Calculated properties

Within HSE06, neutral Kr_i in orthorhombic perovskite CsPbCl3 (40 atoms per supercell, pure elements as reference) (remark: doubtful: it includes the strain energy of another functional's geometry) is found to have an E_f of 0.9 eV.

Neutral Vac_Ge in La3Pt3Ge (P-1, #2) (28 atoms per supercell, pure elements as reference) was studied in HSE06 (remark: doubtful: it includes the strain energy of another functional's geometry), where its E_f equals 1.5 eV.

Within LDA, neutral Vac_Se (next to 2 Al, 1 Cu and 1 Sn) in CuAlSnSe4 (Imma, #74) (28 atoms per supercell, pure elements as reference) (remark: doubtful: it includes the strain energy of another functional's geometry) is found to have an E_f of 1.7 eV.

A neutral Sn-on-Pt antisite in SnPtS3Se (Cm) (36-atom cell, from the pure elements) was studied in r2SCAN+D3(BJ), where its E_f equals -0.4 eV.

Within SOGGA, a neutral Ga vacancy (site 1 of 3) in Ba2Zn3Ga4Sn (P-4m2) (30-atom cell, from the pure elements) (remark: doubtful: it includes the strain energy of another functional's geometry) is found to have an E_f of 1.3 eV.

Neutral Mg_Te (site 4 of 6) in Mg3HgZn2Te6 (P3m1, #156) (36 atoms per supercell, pure elements as reference) was studied in LDA (remark: doubtful), where its E_f equals 4.7 eV.

A neutral B vacancy (site 1 of 2) in Ca4SmB3O10 (Cm) (36-atom cell, from the pure elements) was studied in PBEsol, where its E_f equals 8.4 eV.

Neutral Vac_Ni in Rb4NiO4 (C2/m, #12) (36 atoms per supercell, pure elements as reference) was studied in PBEsol (remark: doubtful), where its E_f equals 5.4 eV.

Neutral Vac_Ge (site 5 of 7) in ordered Sn0.125Ge0.875 (Imm2, #44) (32-site supercell, μ_Ge at the Ge-rich limit) was studied in r2SCAN, where its E_f equals 2.0 eV.

Within PET-OMat-S (machine-learned potential), neutral H_i in TlYbS2 (R-3m, #166) (28 atoms per supercell, pure elements as reference) (remark: doubtful: it relaxed to a cell whose proportions differ from the given one's by over 8%) is found to have an E_f of 1.5 eV.

A neutral vanadium antisite on the molybdenum site (site 1 of 3) in TaVMo6 (P4/mmm, #123) (32 atoms per supercell, pure elements as reference) was studied in BEEF-vdW (remark: doubtful: it includes the strain energy of another functional's geometry), where its E_f equals -0.2 eV.

A neutral V-on-W antisite (14-fold site) in V4W5 (I4/mmm) (27-atom cell, W-rich) was studied in HSE06 (remark: doubtful: it includes the strain energy of another functional's geometry), where its E_f equals 0.4 eV.